First-principles data

According to r²SCAN, the (010) surface of TiTaO4 (Cmmm) (ending in O over TiTaO2) has a local magnetic moment of the topmost Ti atoms of 0.53 μB.

At the r²SCAN level, the o-HfO₂ (110) surface (No. 29) (terminated by 2 O, with O beneath) shows a surface energy of 1.8 J m-2.

At the r²SCAN level, the Y₆MnGe₂S₁₄ (10-10) surface (No. 143) (S-terminated, with S and Y beneath, from the bulk band edges) shows an EA of 3.8 eV.

According to r2SCAN with HSE06 band edges, Ta substituting for Mo in MoO₃ (No. 176) (reservoirs: phases into which the host would decompose) has a defect formation energy at mid-gap of 2.04 eV.